DFT results

1. amorphous SiO2 with 4.1 OH per 100 Å² of surface, reaction [C6H5O]* + HfCl4 → Cl* + [C6H5O]HfCl3 at a full inhibitor layer of phenol (bound by phenol + OH* → C6H5O* + H2O; 4.1 per nm²), less one molecule per cell,, 1.45 nm² cell, gas at 10 Pa: transition-state theory on HSE06-D3(BJ)//r2SCAN+rVV10 (remark: not checked against measurements; an unconfirmed saddle; one patch of a glass that a learned potential made; the slab has a lower form; with estimated vibrations) common logarithm of the forward reaction rate coefficient (per second, from the adsorbed state) at 250 °C -1.8
2. clean W(110), reaction Mo(CO)6 → Mo(CO)5* + CO* at a full inhibitor layer of (dimethylamino)dimethyl(octyl)silane (bound by SiMe2(nOct)(NMe2) → SiC11H26N* + CH3*; 1.3 per nm²), 1.48 nm² cell: rev-vdW-DF2//r2SCAN+rVV10 (remark: not checked against measurements; the inhibitors move aside, over an unknown barrier) reaction energy from the separated reactants to the adsorbed products -2.93 eV
3. clean Cu(111), bis(ethylcyclopentadienyl)ruthenium adsorbed on a full inhibitor layer of p-toluidine (bound by toluidine → C7H8N* + ½ H2; 4.0 per nm²), less one molecule per cell,, 1.48 nm² cell, gas at 10 Pa: transition-state theory on rev-vdW-DF2//r2SCAN+rVV10 (remark: not checked against measurements; with estimated vibrations) log10 of the fractional coverage of physisorbed or chemisorbed intact molecules in equilibrium with the gas at 250 °C, not counting reactions -8.3
4. hydroxylated hexagonal La2O3(0001), with 10.0 OH per nm², reaction [C6H6N]* + MoO2Cl2 → Cl* + [C6H6N]MoO2Cl at a full inhibitor layer of aniline (bound by aniline + OH* → C6H6N* + H2O; 3.3 per nm²), 1.20 nm² cell: HSE06-D3(BJ)//r2SCAN+rVV10 (remark: not checked against measurements; from a constrained structure, not a true saddle; the constraint may raise the top; the slab has a lower form; the surface has many forms, and lower ones may exist) saddle-point energy relative to the isolated reactants -0.57 eV, Ea from the adsorbed state 0.33 eV
5. bare cubic TaN(100), distorted, reaction MoO2Cl2 → MoO2Cl* + Cl* at a full inhibitor layer of bis(dimethylamino)dimethylsilane (bound by SiMe2(NMe2)2 → SiC4H12N* + C2H6N*; 1.3 per nm²), less one molecule per cell,, 1.54 nm² cell, gas at 10 Pa: transition-state theory on optB88-vdW//r2SCAN+rVV10 (remark: not checked against measurements; its electronic state is in doubt; other bonds change too; the ideal slab's distortion is peculiar to this cell; with estimated vibrations) lg(r_net / s⁻¹) per site, competing pathways excluded, T = 250 °C 4.2, lg(r_net / s⁻¹) per site, competing pathways excluded, T = 400 °C 4.0, lg(r_net / s⁻¹) per site, competing pathways excluded, T = 550 °C 3.6
6. hydroxylated monoclinic ZrO2(-111), with 4.5 bridging OH per nm², carrying the product of O-H* + MoO2Br2 → O-MoO2Br* + HBr, reaction MoO2Br* + H2 → (MoO2Br·H2)* (with its H-H bond parted), 1.33 nm² cell, gas at 10 Pa: transition-state theory on rev-vdW-DF2//r2SCAN+rVV10 (remark: not checked against measurements; with estimated vibrations) common logarithm of the forward reaction rate coefficient (per second, from the adsorbed state) at 250 °C -4.9
7. OH-terminated disordered RuO2 layer on Ru(0001) at 3.8 OH/nm², modelling native ruthenium oxide, reaction [C4H10O3P]H* + Ru(EtCp)2 → [C4H10O3P]Ru(EtCp)* + EtCpH (Ru(EtCp)2 = bis(ethylcyclopentadienyl)ruthenium) at a full inhibitor layer of butylphosphonic acid (bound by BuPO3H2 + OH* → PC4H10O3* + H2O; 3.8 per nm²), 1.57 nm² cell, gas at 10 Pa: transition-state theory on optB88-vdW//r2SCAN+rVV10 (remark: not checked against measurements; a spectator ligand has slipped on or left its metal; from a constrained structure, not a true saddle; its electronic state is in doubt; one patch of a glass that a learned potential made; with estimated vibrations) Arrhenius activation energy for reaction from the adsorbed state (250 °C) 2.69 eV, common logarithm of the forward reaction rate coefficient (per second, from the adsorbed state) at 250 °C -12.3, log10 of the reverse rate constant in s⁻¹ at 250 °C 9.8, log10 γ (γ = reaction probability per collision) at 250 °C -20.8
8. clean Ru(0001), RuO4 adsorbed on a full inhibitor layer of 1-octanethiol (bound by OctSH → C8H17S* + ½ H2; 5.7 per nm²), less one molecule per cell,, 1.57 nm² cell: transition-state theory on rev-vdW-DF2//r2SCAN+rVV10 (remark: not checked against measurements; its electronic state is in doubt; the reference layer relaxed to a lower form; with estimated vibrations) activation energy for molecular desorption from the Arrhenius equation at 250 °C 3.69 eV, log10 of the rate coefficient for molecular desorption in s⁻¹ at 150 °C -26.2, log10 of the rate coefficient for molecular desorption in s⁻¹ at 250 °C -17.8, log10 of the rate coefficient for molecular desorption in s⁻¹ at 350 °C -12.1
9. amorphous HfO2 with 6.7 OH per 100 Å² of surface, reaction O-H* + GaCl3 → O-GaCl2* + HCl, 1.19 nm² cell, gas at 10 Pa: transition-state theory on HSE06-D3(BJ)//r2SCAN+rVV10 (remark: r2SCAN+rVV10 missed its lab check on sticking probabilities; a by-product's leaving isn't counted; a lower path may exist; an upper limit; includes a surface proton's move; one patch of a glass that a learned potential made; the adsorbed product is no minimum; the products lie above the transition state; the saddle covers only an earlier part of the step; with estimated vibrations) lg(r_net / s⁻¹) per site, competing pathways excluded, T = 150 °C -2.1, lg(r_net / s⁻¹) per site, competing pathways excluded, T = 250 °C 0.7, lg(r_net / s⁻¹) per site, competing pathways excluded, T = 350 °C 2.5, lg(r_net / s⁻¹) per site, competing pathways excluded, T = 450 °C 3.7
10. pristine NiSi(010) in the Pnma setting, where b is the smallest lattice parameter, reaction [C4H9S]* + Ru(tmm)(CO)3 → [C4H9S]Ru(tmm)(CO)2* + CO (Ru(tmm)(CO)3 = tricarbonyl(trimethylenemethane)ruthenium) at a full inhibitor layer of butanethiol (bound by BuSH → C4H9S* + H*; 4.4 per nm²), 1.13 nm² cell: optB88-vdW//r2SCAN+rVV10 (remark: not checked against measurements; a higher saddle may lie on the way; from a constrained structure, not a true saddle; the slab has a lower form) saddle-point energy relative to the isolated reactants 2.10 eV, Ea from the adsorbed state 2.86 eV
11. amorphous Ta2O5 with 4.7 OH per 100 Å² of surface, reaction O-H* + Mo(MeCp)(CO)2(NO) → O-Mo(CO)2(NO)* + MeCpH (Mo(MeCp)(CO)2(NO) = dicarbonyl(methylcyclopentadienyl)(nitrosyl)molybdenum), 1.27 nm² cell: r2SCAN+rVV10 (remark: not checked against measurements; one patch of a glass that a learned potential made; the slab has a lower form) net reaction energy with reactants and products at infinite separation -0.39 eV, E(separated products) − E(separated reactants), with the surface annealed -0.67 eV
12. Si0.5Ge0.5(100)-(2×1) with the dangling bond of each dimer atom saturated by one H, reaction Si-H* + SiH3Cl → Si-SiH3* + HCl, 1.22 nm² cell, gas at 10 Pa: transition-state theory on rev-vdW-DF2//r2SCAN+rVV10 (remark: this method missed its lab check on sticking probabilities; one random arrangement of the alloy; with estimated vibrations) lg(r_net / s⁻¹) per site, competing pathways excluded, T = 150 °C -15.7, lg(r_net / s⁻¹) per site, competing pathways excluded, T = 250 °C -12.4, lg(r_net / s⁻¹) per site, competing pathways excluded, T = 350 °C -10.1, lg(r_net / s⁻¹) per site, competing pathways excluded, T = 450 °C -8.4
13. amorphous Si3N4 with 4.3×10¹⁴ cm⁻² NH2 and 4.3×10¹⁴ cm⁻² NH, reaction NH2* + ethanedithiol → C2H5S2* + NH3 (ethanedithiol = 1,2-ethanedithiol), 1.16 nm² cell: rev-vdW-DF2//r2SCAN+rVV10 (remark: not checked against measurements; its edge-sharing tetrahedra may be unusually reactive; one patch of a glass that a learned potential made; the slab has a lower form) reaction energy from the separated reactants to the adsorbed products -0.72 eV, reaction energy for desorption of the gaseous product 0.49 eV
14. clean TiN(100), reaction CoCp2 → C10H9Co* + H* (by C-H scission, with the H going to the surface's N; CoCp2 = bis(cyclopentadienyl)cobalt), 1.16 nm² cell: RPBE//r2SCAN+rVV10 (remark: not checked against measurements) reaction energy from the separated reactants to the adsorbed products 1.37 eV
15. amorphous Al2O3 with 7.2 OH per 100 Å² of surface, reaction [C2H5O]* + MoF6 → F* + [C2H5O]MoF5 at a full inhibitor layer of ethanol (bound by EtOH + OH* → C2H5O* + H2O; 5.4 per nm²), less one molecule per cell,, 1.11 nm² cell, gas at 10 Pa: transition-state theory on HSE06-D3(BJ)//r2SCAN+rVV10 (remark: not checked against measurements; from a constrained structure, not a true saddle; one patch of a glass that a learned potential made; the slab has a lower form; with estimated vibrations) lg(r_net / s⁻¹) per site, competing pathways excluded, T = 250 °C 0.6, lg(r_net / s⁻¹) per site, competing pathways excluded, T = 400 °C 0.1, lg(r_net / s⁻¹) per site, competing pathways excluded, T = 550 °C -0.1
16. clean (001) surface of C54-TiSi2, reaction Hf(NMe2)4 → C8H23HfN4* + H* (by C-H scission; Hf(NMe2)4 = tetrakis(dimethylamido)hafnium) at a full inhibitor layer of acetylacetone (enol) (bound by Hacac → C5H7O2* + H*; 2.6 per nm²), 1.57 nm² cell, gas at 10 Pa: transition-state theory on optB88-vdW//r2SCAN+rVV10 (remark: not checked against measurements; assumes that the H is carried off; other bonds change too; the slab has a lower form; with estimated vibrations) lg(r_net / s⁻¹) per site, competing pathways excluded, T = 150 °C -17.0, lg(r_net / s⁻¹) per site, competing pathways excluded, T = 250 °C -15.1, lg(r_net / s⁻¹) per site, competing pathways excluded, T = 350 °C -13.8